First-principles data

SiHI2 on Si-precovered (8.9 nm⁻²), Si-terminated Mo3Si(110) (1.35 nm² cell) was studied in rev-vdW-DF2 (remark: an adsorbed state may be short-lived), where its shortest bond from adsorbate Si to surface Mo equals 2.50 Å, its shortest bond from adsorbate Si to surface Si equals 2.73 Å, its shortest bond from adsorbate H to surface Mo equals 1.84 Å, its longest I-Si bond length within the adsorbate equals 2.57 Å and its Si-H bond length within the adsorbate equals 1.70 Å.